DFT results

PbSb2Te4 (R-3m) was studied in r2SCAN+rVV10, where its ρ equals 6.83 g/cm^3, its energy above the convex hull of competing phases equals 7 meV per atom and its atomisation energy per atom equals 2.87 eV per atom.